DFT results

compound; case; theory; remark; ¹⁷O NMR quadrupolar coupling parameter C_Q [MHz]
amorphous InGaZnO4 with a low mass density of 5.24 g cm⁻³; "O atom (bonded to 1 In, 1 Ga and 2 Zn; to 2 In and 2 Zn without the defect; 2.28 Å from the defect) at an O vacancy holding one H (charge -1; as H on metal; the missing O was bonded to 2 Ga and 1 Zn; nearest metals Zn at 1.5 Å, Ga at 1.7 Å, Ga at 2.1 Å, In at 3.3 Å and In at 3.8 Å)"; LAK on r2SCAN geometries; "such values missed their lab check; a learned potential made the glass; metals trap two of the electrons, and in HSE06 such forms are almost never as stable as charge +1; the sign means little, as η is near 1"; -2.43